- Co2NiFe3 (C2/m): PBEsol+DMFT largest paramagnetic-state d-shell local moment at long times 2.138 Bohr magnetons, max. instantaneous d moment 2.529 Bohr magnetons
- As<sub>2</sub>NiPdZn<sub>2</sub> (P-4m2), -0.75% [100] uniaxial strain: PBEsol+DMFT largest paramagnetic-state d-shell local moment at long times 0.038 Bohr magnetons, max. instantaneous d moment 0.950 Bohr magnetons, quasiparticle mass enhancement 1.102
- MoS<sub>2</sub>Se<sub>2</sub>V (P3m1), 2 GPa: PBEsol+DMFT largest paramagnetic-state d-shell local moment at long times 0.508 Bohr magnetons, max. instantaneous d moment 1.841 Bohr magnetons, quasiparticle mass enhancement 1.467
- CrO<sub>2</sub>Sb<sub>2</sub>Te<sub>3</sub> (I4/mmm): PBEsol+DMFT largest paramagnetic-state d-shell local moment at long times 3.681 Bohr magnetons, max. instantaneous d moment 3.864 Bohr magnetons
- GeLuNi<sub>4</sub> (F-43m): PBEsol+DMFT largest paramagnetic-state d-shell local moment at long times 0.107 Bohr magnetons, max. instantaneous d moment 1.018 Bohr magnetons, quasiparticle mass enhancement 1.454
- In<sub>2</sub>O<sub>2</sub>SnTi<sub>5</sub> (I4/mmm): PBEsol+DMFT largest paramagnetic-state d-shell local moment at long times 0.321 Bohr magnetons, max. instantaneous d moment 1.642 Bohr magnetons, quasiparticle mass enhancement 1.367
- InPd<sub>2</sub> (Fd-3m): PBEsol+DMFT largest paramagnetic-state d-shell local moment at long times 0.041 Bohr magnetons, max. instantaneous d moment 0.701 Bohr magnetons, quasiparticle mass enhancement 1.059
- TiMnGa2 (P4/mmm): PBEsol+DMFT largest paramagnetic-state d-shell local moment at long times 2.663 Bohr magnetons, max. instantaneous d moment 3.050 Bohr magnetons
- Hf2TiS3 (P-62c): PBEsol+DMFT largest paramagnetic-state d-shell local moment at long times 0.000 Bohr magnetons, max. instantaneous d moment 1.570 Bohr magnetons, quasiparticle mass enhancement 1.081
- Mn<sub>2</sub>PrSi<sub>2</sub> (I4/mmm): PBEsol+DMFT largest paramagnetic-state d-shell local moment at long times 1.862 Bohr magnetons, max. instantaneous d moment 2.579 Bohr magnetons
- NbS (P-6m2), under biaxial strain of -1% in the (10-10) plane: PBEsol+DMFT largest paramagnetic-state d-shell local moment at long times 0.124 Bohr magnetons, max. instantaneous d moment 1.716 Bohr magnetons, quasiparticle mass enhancement 1.115
- ClTeV (C2/m): PBEsol+DMFT largest paramagnetic-state d-shell local moment at long times 0.693 Bohr magnetons, max. instantaneous d moment 2.022 Bohr magnetons
- MnTe (Cmc2<sub>1</sub>): PBEsol+DMFT largest paramagnetic-state d-shell local moment at long times 4.755 Bohr magnetons, max. instantaneous d moment 4.780 Bohr magnetons
- AlCTi<sub>2</sub> (R-3m): PBEsol+DMFT largest paramagnetic-state d-shell local moment at long times 0.074 Bohr magnetons, max. instantaneous d moment 1.550 Bohr magnetons, quasiparticle mass enhancement 1.099
- Ga<sub>3</sub>NiRu<sub>2</sub>Zr<sub>3</sub> (P-62m): PBEsol+DMFT largest paramagnetic-state d-shell local moment at long times 0.090 Bohr magnetons, max. instantaneous d moment 1.484 Bohr magnetons, quasiparticle mass enhancement 1.071
- CrCu<sub>5</sub> (Cmmm): PBEsol+DMFT (remark: not the ground state) largest paramagnetic-state d-shell local moment at long times 4.004 Bohr magnetons, max. instantaneous d moment 4.135 Bohr magnetons